{"formula": "a free-standing (-111) film of 5 cation layers cut from monoclinic (P21/c) ZrO2", "case": "with 3 H2O taken up on each face per 44 Å² cell", "xc": "r2SCAN+rVV10", "remark": "not checked against measurements; sensitive to the arrangement of H; the k-mesh can miss a band edge", "mean ionization potential (IP) of the top and bottom surfaces [eV]": 6.24, "electron affinity referenced to the mean vacuum level of the two surfaces [eV]": 2.00, "calculated bandgap energy (counting any surface states) [eV]": 4.2}
{"formula": "M-phase (P21/c) Hf0.5Zr0.5O2 (010) film with 6 layers of metal ions and vacuum on both sides", "case": "Hf and Zr ordered on alternate planes, each surface having 1 × (2 N in place of 3 O) per 27 Å²", "xc": "r2SCAN+rVV10", "remark": "not checked against measurements; the k-mesh can miss a band edge", "ionisation potential referenced to the higher of the two faces' vacuum levels [eV]": 7.25, "lower of the two faces' vacuum levels minus the valence band edge energy [eV]": 5.17, "electron affinity Eea of the termination with the higher vacuum energy [eV]": 4.87, "E_vac − E_CBM on the side where the vacuum level is lower [eV]": 2.79, "calculated bandgap energy (counting any surface states) [eV]": 2.4}
{"formula": "free-standing (112) slab of tetragonal (P42/nmc) HfO2 with 8 cation layers", "case": "indexed with a = 3.6 Å, b = 3.6 Å, c = 5.2 Å, coverage of 1 H2O per 36 Å² on each surface", "xc": "one-shot HSE06 on r2SCAN+rVV10 orbitals and geometries", "remark": "not checked against measurements; it may have no barrier to the lower form; sensitive to the arrangement of H; only metastable; the k-mesh can miss a band edge", "ionisation potential referenced to the higher of the two faces' vacuum levels [eV]": 8.35, "lower of the two faces' vacuum levels minus the valence band edge energy [eV]": 8.16, "electron affinity Eea of the termination with the higher vacuum energy [eV]": 2.26, "E_vac − E_CBM on the side where the vacuum level is lower [eV]": 2.08, "calculated bandgap energy (counting any surface states) [eV]": 6.1}